DFT results

At the r²SCAN level, CsBeBrCl2 [Cc] shows a mean shortest distance from Cl to any other atom of 2.019 Å and a mean shortest distance from Br to any other atom of 2.166 Å.
According to PET-MAD-S 1.6 (machine-learned potential), Pb4CdS5 [R-3m] has a ΔH_f of -0.7 eV atom⁻¹.